Calculated properties

Crystal & Space group & Case & Functional & Remark & Result \\
\hline
amorphous Si3N4 with 4.3 NH2 and 4.3 NH per nm² & - & F atom (bonded to Si of the surface) of reacted hexafluorobutadiene (split into C4F5 (on N) and F (on Si)), coverage 0.86 per nm² & r²SCAN+rVV10 & one small patch, and a learned potential made the glass; the surface is metastable, as it has a lower form; other products may be lower & F(adsorbate)-Si(surface) bond distance 1.60 Å; vertical distance above the highest heavy atom of the adsorbate-free surface -0.3 Å \\
diamond cubic Si & Fd$\bar{3}$m & ($\mathrm{C_{i}}$–$\mathrm{F_{i}}$) defect complex, charge state 0, Cs symmetry & HSE06 at r²SCAN's lattice & - & F–Si bond length at the defect (64-site supercell, single k-point) 1.651 Å; C–Si separation averaged over 2 neighbours of the defect's carbon atom (64-site supercell, single-k-point sampling) 1.814 Å \\
alpha-quartz SiO$_2$ & P3$_2$21 & ($\mathrm{F_{O}}$–$\mathrm{F_{i}}$) defect complex, q = 0, point group C1 & HSE06 at r²SCAN's lattice & - & shortest F–Si bond length at the defect 1.576 Å; 2nd shortest F–Si bond length at the defect 1.585 Å \\
NiSi(010) (clean surface, Pnma indexing, b = shortest axis) & - & F atom (bonded to Si of the surface) of reacted BF3 (split into BF2 (on Si) and F (on Si)), surface coverage 0.89 nm⁻² & r²SCAN+rVV10 & the thin slab distorts; the surface is metastable, as it has a lower form; other products may be lower & F(adsorbate)-Si(surface) bond distance 1.61 Å; vertical distance above the highest heavy atom of the adsorbate-free surface 1.6 Å \\
4H-SiC & - & ($\mathrm{F_{C}}$–$\mathrm{Ti_{Si}}$) defect complex, 4H polytype, -1 charge state, C1 symmetry & PBEsol at r²SCAN's lattice & - & length of the defect's F-Si bond 1.637 Å \\
(2×1)-reconstructed Si$_{0.5}$Ge$_{0.5}$(100) with each dimer atom capped by a single H & - & F atom (bonded to Si of the surface; one of 2 alike) of reacted SF6 (split into F4S (with no bond to the surface) and 2 × F (on Si)), surface coverage 0.82 nm⁻² & r²SCAN+rVV10 & one random arrangement of the alloy; other products may be lower & F(adsorbate)-Si(surface) bond distance 1.61 Å; vertical distance above the highest heavy atom of the adsorbate-free surface 0.5 Å \\